Crystal	Case	Method	Sc 3d component of the MO hosting the attached electron after geometry relaxation of the anion [%]	Sc 4s component of the MO hosting the attached electron after geometry relaxation of the anion [%]	Excess-electron orbital weight outside the occupied free-atom shells (relaxed anion) [%]	RMS radius of the excess-electron orbital in the relaxed anion [Å]
gaseous ScCl2(NHtBu)	name: (tert-butylamido)dichloroscandium	ωB97M-V//ωB97X-D3(BJ)	57	28	15	1.7